First-principles data

Q: What does r2SCAN give for InGa3Al2As2Sb4 [P1] (P1 order with 43% unlike pairs)?
A: The energy relative to the P1 order with 50% unlike pairs is 7.404 meV/atom.

Q: What does r2SCAN give for Ni2BrCl3 [P-1] (P-1 order with 50% unlike pairs) (remark: doubtful: it includes the strain energy of another functional's geometry)?
A: The energy relative to the P1 order with 50% unlike pairs is -1.609 meV/atom.

Task: estimate the r2SCAN result for ZnGa2SeTe3 [P1] (P1 order with 42% unlike pairs).
Answer: energy relative to the P1 order with 50% unlike pairs 3.588 meV/atom

Q: What does PET-MAD-S 1.6 (machine-learned potential) give for FrCs3H4O4 [Cm]?
A: The energy relative to the P1 order with 50% unlike pairs is 4.018 meV/atom.